Simulation summary

Calculations on CsRb3H4 (space group #221) with DFT (PBEsol) yield a polycrystalline P-wave velocity of 2.796 km s⁻¹, a polycrystalline shear wave velocity of 1.695 km s⁻¹ and a Debye temperature from elastic wave velocities of 184.9 K.

With DFT (PBEsol), we obtain for antifluorite Li2S (space group Fm-3m) a polycrystalline P-wave velocity of 7.202 km s⁻¹, a polycrystalline shear wave velocity of 4.467 km s⁻¹ and a Debye temperature from elastic wave velocities of 593.7 K.

Calculations on HfTi3N2 (space group #38) with r2SCAN meta-GGA yield a polycrystalline P-wave velocity of 7.001 km s⁻¹, a polycrystalline shear wave velocity of 3.936 km s⁻¹ and a Debye temperature from elastic wave velocities of 553.7 K.

With PET-OMAD-S (machine-learned potential), we obtain for TiRe (space group Pm-3m) a polycrystalline P-wave velocity of 4.892 km s⁻¹, a polycrystalline shear wave velocity of 2.335 km s⁻¹ and a Debye temperature from elastic wave velocities of 319.5 K.

With PET-OMAD-S (machine-learned potential), we obtain for C (space group Fd-3m) (at 12 GPa) a polycrystalline P-wave velocity of 17.58 km s⁻¹, a polycrystalline shear wave velocity of 11.61 km s⁻¹ and a Debye temperature from elastic wave velocities of 2148 K. Experimentally, C (diamond, Fd-3m) at ambient pressure has a longitudinal speed of sound of 17.5 km/s, a transverse speed of sound of 12300 m/s and a Debye temperature of 1860 K (approximate).

With PET-OMAD-S (machine-learned potential), we obtain for cubic BaF2 (space group #225) a polycrystalline P-wave velocity of 4.317 km s⁻¹, a polycrystalline shear wave velocity of 2.108 km s⁻¹ and a Debye temperature from elastic wave velocities of 262.1 K. In the lab, it shows a longitudinal speed of sound of 4.35 km/s (fluorite, polycrystal), a transverse speed of sound of 2.284 km/s (fluorite, 298 K, Hill average, pulse superposition) and a Debye temperature of 282 K (cubic).

With DFT (PBEsol), we obtain for GaAlN2 (space group #160) (+1% [1-100] uniaxial strain) a polycrystalline P-wave velocity of 8.488 km s⁻¹, a polycrystalline shear wave velocity of 4.854 km s⁻¹ and a Debye temperature from elastic wave velocities of 722.0 K.

With DFT (PBEsol), we obtain for K4HCl3 (space group #221) a polycrystalline P-wave velocity of 4.123 km s⁻¹, a polycrystalline shear wave velocity of 2.330 km s⁻¹ and a Debye temperature from elastic wave velocities of 251.3 K.

With DFT (PBEsol), we obtain for ScInN2 (space group #115) (+0.5% equibiaxial strain in (001)) a polycrystalline P-wave velocity of 6.136 km s⁻¹, a polycrystalline shear wave velocity of 2.898 km s⁻¹ and a Debye temperature from elastic wave velocities of 395.6 K.

Calculations on NaAgBr2 (space group #123) with DFT (PBEsol) yield a polycrystalline P-wave velocity of 3.213 km s⁻¹, a polycrystalline shear wave velocity of 1.551 km s⁻¹ and a Debye temperature from elastic wave velocities of 180.1 K.

Calculations on NaCl-type CaS (+0.8% equibiaxial strain in (001)) with DFT (PBEsol) yield a polycrystalline P-wave velocity of 6.530 km s⁻¹, a polycrystalline shear wave velocity of 3.929 km s⁻¹ and a Debye temperature from elastic wave velocities of 457.4 K.

Calculations on NaCl with DFT (PBE) yield a polycrystalline P-wave velocity of 4.523 km s⁻¹, a polycrystalline shear wave velocity of 2.612 km s⁻¹ and a Debye temperature from elastic wave velocities of 303.3 K. When NaCl (Fm-3m) is measured, the longitudinal speed of sound is 4.51 km/s (halite, 298 K, isotropic average from elastic moduli), the transverse speed of sound is 2.612 km/s (rock salt, 300 K, Hill average of measured single-crystal constants, ultrasonic pulse) and the Debye temperature is 297 K.

With DFT (PBEsol), we obtain for GaAl3N4 (space group I-42m) (-4.5% biaxial strain in the (100) plane) a polycrystalline P-wave velocity of 9.438 km s⁻¹, a polycrystalline shear wave velocity of 4.971 km s⁻¹ and a Debye temperature from elastic wave velocities of 763.2 K.

With DFT (PBEsol), we obtain for MgO a polycrystalline P-wave velocity of 9.611 km s⁻¹, a polycrystalline shear wave velocity of 5.964 km s⁻¹ and a Debye temperature from elastic wave velocities of 930.0 K. In experiments on it, the longitudinal speed of sound is 9.709 km/s (rock salt, 293 K, Hill average of single-crystal constants, resonance), the transverse speed of sound is 6.049 km/s (rock salt, 300 K, Hill average of single-crystal elastic constants, ultrasonic pulse) and the Debye temperature is 946 K (limit as T approaches 0 K).

Calculations on cubic Laves phase Au2Na with PET-OMAD-S (machine-learned potential) yield a polycrystalline P-wave velocity of 3.237 km s⁻¹, a polycrystalline shear wave velocity of 1.593 km s⁻¹ and a Debye temperature from elastic wave velocities of 197.0 K.

With PET-OMAD-S (machine-learned potential), we obtain for rock-salt ScN (under 6 GPa pressure) a polycrystalline P-wave velocity of 10.06 km s⁻¹, a polycrystalline shear wave velocity of 6.273 km s⁻¹ and a Debye temperature from elastic wave velocities of 930.8 K. Experimentally, ScN (Fm-3m) at ambient pressure has a Debye temperature of 721 K.

Calculations on Cu3Au-type Pt3Sc with PET-OMAD-S (machine-learned potential) yield a polycrystalline P-wave velocity of 4.400 km s⁻¹, a polycrystalline shear wave velocity of 2.375 km s⁻¹ and a Debye temperature from elastic wave velocities of 317.1 K.

Calculations on Na5Li3Te4 (space group #215) with PBEsol+D3(BJ) yield a polycrystalline P-wave velocity of 3.504 km s⁻¹, a polycrystalline shear wave velocity of 1.886 km s⁻¹ and a Debye temperature from elastic wave velocities of 209.1 K.

Calculations on Sr4TeS3 (space group #221) with DFT-LDA yield a polycrystalline P-wave velocity of 4.726 km s⁻¹, a polycrystalline shear wave velocity of 2.763 km s⁻¹ and a Debye temperature from elastic wave velocities of 299.8 K.

With PET-OMAD-S (machine-learned potential), we obtain for rock-salt CaSe (space group Fm-3m) (at 2 GPa) a polycrystalline P-wave velocity of 5.105 km s⁻¹, a polycrystalline shear wave velocity of 2.953 km s⁻¹ and a Debye temperature from elastic wave velocities of 336.9 K.

Calculations on rock-salt SnSe (space group Fm-3m) with DFT (PBEsol) yield a polycrystalline P-wave velocity of 3.943 km s⁻¹, a polycrystalline shear wave velocity of 2.218 km s⁻¹ and a Debye temperature from elastic wave velocities of 247.2 K. In experiments on SnSe (Pnma), the transverse speed of sound is 1250 m/s, or 1.25 km/s (ultrasonic pulse echo) and the Debye temperature is 141 K (from elastic constants, ultrasonic pulse echo). In experiments on SnSe (α, Pnma), the longitudinal speed of sound is 2717 m/s.

With DFT (PBEsol), we obtain for B2 IrAl (space group Pm-3m) a polycrystalline P-wave velocity of 5.278 km s⁻¹, a polycrystalline shear wave velocity of 2.692 km s⁻¹ and a Debye temperature from elastic wave velocities of 378.5 K.

Calculations on CaB6 (space group #221) with DFT (PBEsol) yield a polycrystalline P-wave velocity of 10.36 km s⁻¹, a polycrystalline shear wave velocity of 5.843 km s⁻¹ and a Debye temperature from elastic wave velocities of 896.9 K. In experiments on it, the Debye temperature is 1085 K.

With r2SCAN meta-GGA, we obtain for BaSr3S4 (space group #221) a polycrystalline P-wave velocity of 4.989 km s⁻¹, a polycrystalline shear wave velocity of 2.931 km s⁻¹ and a Debye temperature from elastic wave velocities of 314.1 K.